First-principles data

At the DFT-r2SCAN level, Ba2MoO4 (I4/mmm, No. 139) shows a density of 6.57 g/cm³, an E_hull (compound itself excluded from the hull) of -9 meV/atom, a cohesive energy of 5.71 eV per atom and an electronic density of states at the Fermi level N(EF) of 0.19 per eV per atom. According to r2SCAN+rVV10, TaNb2Sb (P4/nmm) has a total magnetic moment per atom of 0.00 μB/atom. At the DFT-r2SCAN level, ZnHfZrN3 (R3m, No. 160) shows a volume per atom of 13.1 Å³/atom. According to DFT-r2SCAN, GdHO (Pnma, No. 62) has a rigidity modulus of 67 GPa and a Young's modulus E of 168 GPa. At the DFT-r2SCAN level, LiSrAs (P63/mmc, No. 194) shows a bulk modulus B of 43 GPa. According to r2SCAN+U, MnAs2O6 (P63/mcm, No. 193) has a heat of formation of -1.63 eV per atom. According to DFT-r2SCAN, LuHgHf2N2(10-14) surface (P63/mmc, No. 194) has a work function of 3.88 eV. According to r2SCAN+rVV10, Mo3N4 (P63/mmc, No. 194) (spin-paired calculation) has a volume per atom of 9.8 Å³/atom. Measurements on KFeSi3O8 (P-1) find a density of 2.727 g/cm³ (Fe-microcline, 298 K, X-ray diffraction). According to r2SCAN+U, KFeSi3O8 (P-1) has a density of 2.70 g/cm³ and an E_hull (compound itself excluded from the hull) of -20 meV/atom. At the DFT-r2SCAN level, Sr2Ge(111) surface (Fm-3m, No. 225) (remark: on (111), C next to Sr, H to Ge) shows a dissociative chemisorption energy of CH4 with fragments on neighbouring sites at the r²SCAN level of 0.59 eV. At the DFT-HSE06 level, CsAt (Pm-3m, No. 221) shows a calculated smallest direct gap of 4.00 eV. According to DD-r2SCANH with spin-orbit coupling, Ba4Ga2TiTeO12 (C2/m, No. 12) has a calculated band gap of 3.50 eV.